Computed values

r²SCAN gives an ordered alloy with Mn substituting for 1 of 8 Al atoms in AlN in P6<sub>3</sub>mc, hexagonal (WZ structure, P3m1 Al<sub>7</sub>MnN<sub>8</sub> cell, charge state q = 0, tension ∥ [0001], other σ<sub>ij</sub> = 0) a deformation energy ΔE at 15% strain in tension of 193.2 meV per atom, a deformation energy ΔE at 16.2% strain in tension of 223.9 meV per atom, a deformation energy ΔE at 16.7% strain in tension of 235.6 meV per atom and a deformation energy ΔE at 17.5% strain in tension of 254.9 meV per atom.
r²SCAN predicts that an ordered alloy with Zn substituting for 1 of 8 Ga atoms in GaAs in F-43m, cubic (cell formula Ga<sub>7</sub>ZnAs<sub>8</sub>, SG F-43m, charge 0, shear plane (111), shear direction [11-2], other σ<sub>ij</sub> = 0) has an elastic strain energy per atom at a shear strain of 1.4% of 0.4 meV per atom, an elastic strain energy per atom at a shear strain of 3.5% of 2.5 meV per atom, an elastic strain energy per atom at a shear strain of 7% of 9.8 meV per atom, an elastic strain energy per atom at a shear strain of 10.5% of 21.8 meV per atom, an elastic strain energy per atom at a shear strain of 14% of 38.0 meV per atom and an elastic strain energy per atom at a shear strain of 17.5% of 58.1 meV per atom.
r²SCAN gives an ordered alloy with C substituting for 1 of 8 In atoms in InP in F-43m, cubic (cell formula In<sub>7</sub>CP<sub>8</sub>, SG F-43m, charge 0, shear plane (111), shear direction [11-2], other σ<sub>ij</sub> = 0) an elastic strain energy per atom at a shear strain of 1.4% of 0.3 meV per atom, an elastic strain energy per atom at a shear strain of 3.5% of 2.0 meV per atom, an elastic strain energy per atom at a shear strain of 7% of 7.7 meV per atom, an elastic strain energy per atom at a shear strain of 10.5% of 16.4 meV per atom, an elastic strain energy per atom at a shear strain of 14% of 27.8 meV per atom and an elastic strain energy per atom at a shear strain of 17.5% of 41.2 meV per atom.